DFT results

At the DD-RSH-CAM level, a substitutional boron impurity at the selenium site in MgSe4Zn3 in P-43m (an ordered alloy) (remark: this charge state isn't settled) shows a B–Se nearest-neighbour bond length for charge +5 of 1.96 angstrom, a distance of the B atom from the lattice site, charge +5 of 3.02 angstrom, a B–Se nearest-neighbour bond length for charge +4 of 2.05 angstrom, a distance of the B atom from the lattice site, charge +4 of 2.61 angstrom, a B–Se nearest-neighbour bond length for charge +3 of 1.99 angstrom and a distance of the B atom from the lattice site, charge +3 of 2.44 angstrom.